Simulation summary

NaGaSn (P-6m2)
functional: r²SCAN
V/N: 23.2 Å3/atom